Simulation summary

compound	space group	system	functional	remark	result
50° (1 2 -5)/(-1 1 -4) asymmetric grain boundary in Os2Al3-type Ru2Al3	-	-	RPBE	not checked against measurements	grain boundary energy 1.54 J/m²
rhombohedral lanthanum aluminate	R-3c	Sn_La	r2SCAN with HSE06 band edges	r2SCAN misplaces the host's 4f levels; the host's gap may be too narrow; this method missed its lab check	transition level above valence band (+1/-1) 2.33 eV; transition level below conduction band (+1/-1) 2.99 eV
amorphous SiO2 surface with an OH density of 4.1 nm⁻²	-	SiH3Cl adsorbed, 1.45 nm² slab cell, gas phase at 10 Pa	transition-state theory on optB88-vdW//r2SCAN+rVV10	not checked against measurements; one patch of a glass that a learned potential made; the slab has a lower form	log10 of the equilibrium fractional coverage by the intact molecule, ignoring reactions (250 °C) -5.3
gas-phase dissociative electron attachment e⁻ + ZrMeCl → ZrCl⁻ + CH3	-	-	ωB97M-V//ωB97X-D3(BJ)	not checked against measurements; a ground state's spin is unsure	thermochemical threshold energy at 0 K 1.99 eV
non-crystalline InGaZnO4	-	O atom (bonded to 1 In, 1 Ga and 1 Zn; 2.44 Å from the defect) at an O vacancy (charge 0; the missing O was bonded to 2 Ga and 1 Zn; nearest metals Ga at 1.4 Å, Ga at 1.5 Å, Zn at 2.8 Å, In at 2.9 Å and In at 3.4 Å)	r2SCAN	such values missed their lab check; a learned potential made the glass; includes a lasting rearrangement of the glass	quadrupole coupling C_Q of ¹⁷O 5.77 MHz; field-gradient asymmetry η 0.22
amorphous oxide with a metal composition of In:Ga:Zn = 5:1:6	-	O atom (bonded to 4 In; 3.24 Å from the defect) at an O vacancy (charge 0; the missing O was bonded to 1 In, 1 Ga and 1 Zn; nearest metals Ga at 1.5 Å, Zn at 1.7 Å, In at 2.4 Å, Zn at 3.2 Å and In at 3.7 Å)	r2SCAN	such values missed their lab check; a learned potential made the glass	quadrupole coupling C_Q of ¹⁷O 3.64 MHz; field-gradient asymmetry η 0.08
amorphous HfO2 surface with an OH density of 6.7 nm⁻²	-	reaction Hf(NMe2)4 → HfC8H24N4(H)* (in which the surface's O-H bond parts, with what it took from the surface in brackets; Hf(NMe2)4 = tetrakis(dimethylamido)hafnium) at a full inhibitor layer of ethanol (bound by EtOH + OH* → C2H5O* + H2O; 5.9 per nm²), less one molecule per cell,, 1.19 nm² slab cell, gas phase at 10 Pa	transition-state theory on ωB97M-V//r2SCAN+rVV10	not checked against measurements; one patch of a glass that a learned potential made; with estimated vibrations	log10 of the rate constant of the reaction from the adsorbed state in s⁻¹ (250 °C) 2.3
zinc-blende SiGe	F-43m	N on Si's site, an ordered alloy, net spin 1 μB at charge 0 and 0 μB at charge -1, in a metastable form at charge -1	HSE06	the same atoms are lower as another defect	mass-weighted displacement ΔQ between the charge states (0/-1) 0.65 amu^½ Å; largest displacement of an atom between the charge states (0/-1) 0.02 Å
clean TiSi2(001) with the C54 structure	-	reaction Ru(cymene)(chd) → Ru(cymene)* + chd* (with further changes of bonds; Ru(cymene)(chd) = (1,3-cyclohexadiene)(p-cymene)ruthenium), slab cell with a surface area of 1.57 nm²	r2SCAN+rVV10	this method missed its lab check on barriers; a higher saddle may lie on the way; the slab has a lower form	transition-state energy (relative to the separated reactants) -2.31 eV
Ru(0001) (clean surface)	-	O atom (in CO; bonded to C) of reacted W(CO)6 (split into C5O5W (on Ru) and CO (on Ru)), adsorption density 0.99 nm⁻²	r2SCAN on r2SCAN+rVV10 geometries	other products may be lower	Bader charge of O (ground state) -1.09 e; Bader charge of O (with the core hole, counting its charge) -0.73 e; adsorbate's gain of Bader electrons with the core hole (which overstates the charge transfer) 0.95
bare Mo(110)	-	C atom (in C2H6N; bonded to 3 H and N; one of 2 alike) of the adsorbed product of the step Ta(NMe2)5 → Ta(NMe2)4* + NMe2*, coverage 0.89 per nm²	r2SCAN ΔSCF on r2SCAN+rVV10 geometries	not checked against measurements; the product may have lower forms	core-level C 1s binding-energy shift (relative to C bonded to 3 H and N in gaseous Ta(NMe2)5, after adding the adsorbate-free surface's work function) -0.34 eV; initial-state part of the C 1s shift (relative to C bonded to 3 H and N in gaseous Ta(NMe2)5, after adding the adsorbate-free surface's work function) 1.95 eV; final-state (screening) part of the C 1s shift (relative to C bonded to 3 H and N in gaseous Ta(NMe2)5, after adding the adsorbate-free surface's work function) -2.29 eV
AlMe2Cl on clean Cu(111)	-	intact molecule, surface coverage 1.14 nm^-2	rev-vdW-DF2	the same calculation in r2SCAN+rVV10 missed its lab check	adsorption energy (against half a free [AlMe2Cl]2 molecule) -0.38 eV
dissociative electron attachment to gas-phase MoO2Cl2(AsH3) producing MoO2Cl2⁻ and AsH3	-	-	r2SCAN-D4//ωB97X-D3(BJ)	not checked against measurements	thermochemical threshold energy at 0 K -2.38 eV
substrate-free Hf0.5Zr0.5O2 film with a thickness of 4 cation layers, cut parallel to the (010) plane of the polar Pca21 crystal	-	polarization along c, alternating Hf and Zr planes, 2 O per 27 Å² cell on each surface replaced by 2 F each	r2SCAN+rVV10	not checked against measurements; it may have no barrier to the lower form; only metastable	polar displacement in the film's middle as a share of the bulk's (along the bulk's direction) 114 %; polar displacement of the cations relative to the anions in the film's middle (in-plane magnitude) 0.329 Å; polar displacement of the cations relative to the anions in the film's middle (out-of-plane magnitude) 0.029 Å
amorphous Al2O3 surface with an OH density of 7.2 nm⁻²	-	reaction [C2H3O2]* + Mo(PhEt)2 → [C2H3O2]Mo(PhEt)* + PhEt (Mo(PhEt)2 = bis(ethylbenzene)molybdenum) at a full inhibitor layer of acetic acid (bound by AcOH + OH* → C2H3O2* + H2O; 5.4 per nm²), less one molecule per cell,, slab cell with a surface area of 1.11 nm²	rev-vdW-DF2//r2SCAN+rVV10	not checked against measurements; one patch of a glass that a learned potential made; the reference layer relaxed to a lower form; the slab has a lower form	reaction energy (from the separated reactants to the separated products) 1.19 eV
gas-phase ion-pair formation e⁻ + ZrMeF3 → ZrF3⁺ + CH3⁻ + e⁻	-	-	CCSD(T)//ωB97X-D3(BJ)	not checked against measurements	thermochemical threshold energy at 0 K 11.03 eV
the gas-phase dissociation CF3CHF⁺ → C2HF3 + F⁺	-	parent molecule: 1,2,2,2-tetrafluoroethyl radical	ωB97M-V//ωB97X-D3(BJ)	not checked against measurements	dissociation energy at 0 K 10.78 eV
amorphous Si3N4 with surface densities of 4.3 NH2 and 4.3 NH per nm²	-	butyl(dimethylamino)dimethylsilane adsorbed, slab cell with a surface area of 2.33 nm²	r2SCAN+rVV10	not checked against measurements; one patch of a glass that a learned potential made; the slab has a lower form	molecular adsorption energy (negative if bound) -0.87 eV
GeSi3	P-4m2	Ta on Ge's site, an ordered alloy, in the growth that favours it most, with chemical potentials relative to the elements of -1.38 eV for Ta and 0 eV for Ge	r2SCAN with HSE06 band edges	not checked against measurements	formation energy with Fermi level at valence band top (charge +1) 4.52 eV; formation energy with Fermi level at valence band top (charge 0) 4.77 eV; formation energy with Fermi level at valence band top (charge -1) 5.42 eV; formation energy with Fermi level at valence band top (charge -2) 6.92 eV; formation energy with Fermi level in mid gap 4.77 eV
Si-H bond cleavage in Si(OSiH3)3-H (cluster model of Si native oxide) by aqueous OH⁻	-	explicit solvation by 3 further H2O, 1 mol dm⁻³ etchant, by an associative mechanism	ωB97M-V/SMD//B3LYP-D4	this method missed its lab check	Gibbs energy of the product complex relative to the separated reactants (25 °C) -108.4 kJ/mol
Hf(MeCp)2Me(OMe) adsorbed on bare Cu2O(111)	-	intact molecule, surface coverage 0.81 nm^-2	r2SCAN+rVV10	not checked against measurements; at best metastable, as a reacted form is lower in r2SCAN+rVV10	adsorption energy (negative if bound) -2.17 eV
bare GaAs(110)	-	surface As atom (bonded to 3 Ga, and to In of the adsorbate; 0.2 Å below the adsorbate-free surface's top heavy atom) beside reacted InMe3 (split into C2H6In (on As) and CH3 (on Ga)), coverage 0.74 per nm²	PBEsol ΔSCF on r2SCAN+rVV10 geometries	its lab check passed, but had no case like this; other products may be lower	core-level As 3d5/2 binding-energy shift (relative to the substrate's own line) 0.09 eV
gas-phase ligand exchange MoH2Cp2 + SiH3N(CH3)2 → MoH(N(CH3)2)Cp2 + SiH4	-	-	ωB97X-D3(BJ)	-	Mo-N distance (new bond in the first product) 2.06 Å; Mo-N Mayer bond order (new bond in the first product) 0.84; Hirshfeld charge on the Mo in the first product 0.48 e; Si-H distance (new bond in the second product) 1.48 Å; Si-H Mayer bond order (new bond in the second product) 0.96; Hirshfeld charge on the Si in the second product 0.29 e
hafnon (hafnium silicate)	-	P_Si, spin magnetic moments of 1 and 0 μB in charge states -2 and -3, respectively	DD-r2SCAN	one charge is never the lowest (negative U); it has rearranged away from the named sites; one vibration describes it poorly; such values missed their lab check	Huang Rhys factor (charge -2, from the geometry of charge -3) 46; effective phonon energy (charge -2, along the -2/-3 configuration coordinate) 46 meV; Huang Rhys factor (charge -3, from the geometry of charge -2) 58; effective phonon energy (charge -3, along the -2/-3 configuration coordinate) 35 meV; emission width at 0 K (hole capture at charge -3) 0.47 eV
reaction Pt(CH3)2(cod)(g) + SiCl4(g) → PtSi(s) + 2 CH2CHCCH(g) + 2 CH3(g) + 4 HCl(g)	-	cod: 1,5-cyclooctadiene	ωB97M-V with measured sublimation enthalpies and rev-vdW-DF2's formation energy of the solid	this method missed its lab check	reaction enthalpy at 298 K 9.34 eV
gas-phase dissociative electron attachment e⁻ + ZnCl(NEt2) → ZnCl + NEt2⁻	-	-	PBE0-D3(BJ)//ωB97X-D3(BJ)	not checked against measurements	thermochemical threshold energy at 0 K 2.23 eV
Si(100) (2×1) reconstructed surface with every dimer atom capped by one Cl	-	reaction Mo(CO)6 → Mo(CO)5* + CO, slab cell with a surface area of 1.18 nm²	r2SCAN+rVV10	not checked against measurements	reaction energy (from the separated reactants to the adsorbed products) 0.85 eV; reaction energy (from the separated reactants to the separated products) 0.99 eV; desorption energy of the gaseous product 0.13 eV
Rh(111) (clean surface)	-	surface Rh atom (bonded to 9 Rh, and to N of the adsorbate; 0.1 Å above the adsorbate-free surface's top heavy atom; one of 2 alike) beside intact adsorbed N2H4, adsorption density 1.01 nm⁻²	PBEsol ΔSCF on r2SCAN+rVV10 geometries	-	core-level Rh 3d5/2 binding energy (from the Fermi level, calibrated to one measured line) 307.14 eV; core-level Rh 3d5/2 binding-energy shift (relative to the substrate's own line) -0.08 eV
W adatom on a free-standing 1T-TiS2 monolayer containing a single top-layer S vacancy	-	relaxed adsorption geometry, approach from above	r2SCAN+rVV10	-	Bader charge of W 0.75 e; Hirshfeld moment of W 0.02 μB; net spin moment 1.98 μB; shortest W-S distance 2.20 Å; shortest W-Ti distance 2.49 Å
[PtCl2(OH)2(H2O)2](aq) + H⁺(aq) + Cl⁻(aq) = [PtCl3(OH)(H2O)2](aq) + H2O	-	-	LC-ωPBE-D3(BJ)/SMD//B3LYP-D4 with no outer waters and a literature proton hydration energy	not checked against measurements, and ωB97M-V/SMD's mean absolute error on binding constants is 8.1 log units	log10 of the equilibrium constant at 25 °C 12.8
wurtzite gallium nitride	-	Mo_Ga, spin magnetic moments of 0 and 1 μB in charge states +3 and +2, respectively	HSE06	such barriers missed their lab check, and real ones can be far lower	Marcus capture barrier (electron capture at charge +3) 1.20 eV; classical capture barrier from the configuration-coordinate curves (hole capture at charge +2) 0.02 eV; Marcus capture barrier (hole capture at charge +2) 0.02 eV
interstitial F at the metastable form of the coincidence interface of Al3Sc(111) with N-terminated wurtzite AlN(000-1)	-	1 solute per 1.16 nm², 4:13 surface unit cell match, twist angle 13.9°, AlN strain 3.2% and 3.2%	r2SCAN	not checked against measurements; an idealized interface, with no sites tried inside the AlN; the clean interface may be only metastable; the conductor would break within itself first; the fracture surfaces are metastable; includes a transfer of charge that parted faces wouldn't have	free-surface segregation energy from an interstitial site in bulk Al3Sc (negative if bound) (solute on the AlN fracture surface) -0.36 eV